DFT results

AgIn₅, (110) slab, ≈9-Å-thick layer | r²SCAN | calculated band gap 0.0 eV
Ta₄W₃Ir (space group Pmmm, No. 47), Hf dopant on a Ta site (Hf_Ta) (next to 8 W), 12.5% Hf doping | DFT-LDA | electronic density of states near the Fermi level (within about 0.4 eV) 0.571 states/eV per atom
Ga₅Al₃N₇P (space group Cm, No. 8), In dopant on an Al site (In_Al) (site 2 of 3), 1 of 6 replaced | r²SCAN | calculated maximum gap around the Fermi energy 0.265 eV | calculated occupied-unoccupied gap 0.265 eV
AuCuGa₂O₄(112̄0) slab (space group P6̄m2, No. 187), 7.5 Å thick layer | HSE | calculated band gap 1.3 eV
Cu7In6 (space group R-3m) | r²SCAN | electronic density of states near the Fermi level (within about 0.4 eV) 0.319 states/eV per atom
AlP(001) slab (space group P4₂/mnm, No. 136), 7.8 Å thick layer | TASK | E_vac − E_CBM 3.0 eV
Cd₆S₂SeTe₃ (space group P3m1, No. 156), neutral S vacancy (V_S) (site 2 of 2), 36-atom cell, μi = μi(pure element) | r2SCAN+D3(BJ) | formation enthalpy 3.1 eV
Na2SnBr4 (space group Cmmm), In substituting for Sn, 1 in 4 | SCAN+rVV10 (remark: doubtful: it includes the strain energy of another functional's geometry) | substitution energy E_sub 0.1 eV
Co₃Cu (space group P6̄m2, No. 187) | PBEsol+DMFT | highest long-lived on-site d-electron moment in the paramagnetic (PM) phase 0.832 μB | largest equal-time local magnetic moment of any d shell 1.626 μB | quasiparticle mass renormalisation 2.240
Mn₂Pd₃Ag₆ (space group C2/m, No. 12) | HSE | calculated band gap 0.0 eV
ZrMo₃S₅Te₃ (space group P3m1, No. 156), As dopant on a S site (As_S) (site 4 of 5), 1 of 20 replaced | rVV10 (remark: doubtful) | total spin moment per cell 0.000 μB
Ba₆NO₃F₂ (space group C2/m, No. 12), neutral O vacancy (V_O) (site 1 of 2), 36-atom simulation cell | SG4 | electronic density of states near the Fermi level (within about 0.4 eV) 0.272 states/eV per atom
Cd₄HgS₃Se₂ (space group Imm2, No. 44) | Stillinger-Weber (force field) | volume per atom 26 A^3/atom
KCNS (space group Pbcm), neutral K vacancy, 32-atom cell, from the pure elements | GGA-PBEsol | formation enthalpy 3.9 eV
BaRu₂O₆(100) slab (space group Pbam, No. 55), 6.0 Å thick layer | r²SCAN | electronic density of states near the Fermi level (within about 0.2 eV) 0.499 states/eV per atom
Pb₄S₂SeTe (space group P1̄, No. 2), I dopant on a Te site (I_Te), 1 of 4 replaced | GGA-PBEsol | calculated maximum gap around the Fermi energy 0.214 eV | calculated occupied-unoccupied gap 0.000 eV
WRuO₄(100) slab (space group Cmmm, No. 65), 13.5 Å thick layer | GGA-PBEsol | work function Φ 5.6 eV
CsZnAs (space group C2/m), (010) surface, 6.3 Å film | HSE | mean NN distance 2.722 angstrom | slab thickness between the outermost nuclei 4.649 angstrom | minimum interatomic distance 2.325 angstrom
Mg₂Pb₅S₅Se₂ (space group Cm, No. 8), neutral Se-on-Pb antisite (Se_Pb) (site 5 of 5), 42-atom simulation cell | sX-LDA | calculated maximum gap around the Fermi energy 0.511 eV | calculated occupied-unoccupied gap 0.511 eV
ZrMo₂N₃ (space group P6₃/mcm, No. 193), neutral Mo-on-Zr antisite (Mo_Zr), 36-atom cell, μi = μi(pure element) | HSE (remark: doubtful: it includes the strain energy of another functional's geometry) | formation enthalpy 1.7 eV
Zr₄Ta₂NbVGe₄ (space group C2/m, No. 12) | GGA-PBEsol | ΔHf -0.7 eV atom⁻¹
Ta₂Ti (space group P6₃/mmc, No. 194) | r²SCAN | mass per unit volume 12.71 g/cm³ | mean NN distance 2.707 angstrom | unit-cell edge length a 4.780 angstrom | cell parameter along the c axis 5.414 angstrom | mean separation ⟨d⟩ between titanium and its 11 closest neighbors 2.921 angstrom | mean separation ⟨d⟩ between tantalum and its 11 closest neighbors 2.964 angstrom
Y₂CoNiB₂N₂ (space group P4̄m2, No. 115), neutral Co self-interstitial (Coᵢ), 32-atom simulation cell | HISS | total spin moment per cell 4.862 μB | maximum local spin moment 1.422 μB
US₂O₉ (space group P1̄, No. 2), N dopant on an O site (N_O) (site 2 of 9), 5.56% N doping | LDA+U | total spin moment per cell 1 μB | maximum local spin moment 0.748 μB
Mn (space group P63/mmc), neutral Mn vacancy (site 2 of 2), 36-atom cell | N12 | electronic density of states near the Fermi level (within about 0.4 eV) 1.490 states/eV per atom
TiIr₂Ga (space group I4/mmm, No. 139), neutral Ir-on-Ga antisite (Ir_Ga), 32-atom cell, μi = μi(pure element) | r2SCAN-L (remark: doubtful: it includes the strain energy of another functional's geometry) | formation enthalpy 1.3 eV
MgY2CoO6 (space group R-3) | r²SCAN (remark: doubtful: the run may have ended in a false, metastable or unconverged electronic or spin state) | electronic density of states near the Fermi level (within about 0.2 eV) 0.495 states/eV per atom | spin polarization near the Fermi level -100 % | maximum local spin moment 0.751 μB
Mg₂CdZn₂O₅ (space group Imm2, No. 44) | GGA-PBEsol | calculated maximum gap around the Fermi energy 1.002 eV | calculated occupied-unoccupied gap 1.002 eV
MgO, Cr dopant on a Mg site (Cr_Mg), 1 of 27 replaced | HSE (remark: doubtful) | calculated maximum gap around the Fermi energy 2.899 eV; vs experiment: undoped MgO (rock salt, Fm-3m): band gap 7.7 eV
PtPdTe2Se2 (space group P21/c), (010) surface, 6.5 Å film | HSE | ionization potential 5.6 eV
MgPd₁₄In (space group P4/mmm, No. 123), neutral Pd vacancy (V_Pd) (site 4 of 5), 32-atom simulation cell | HSE | electronic density of states near the Fermi level (within about 0.4 eV) 0.728 states/eV per atom
ScPt₃Al₂ (space group P6₃/mmc, No. 194) | rMS-RPBEl | electronic density of states near the Fermi level (within about 0.4 eV) 0.279 states/eV per atom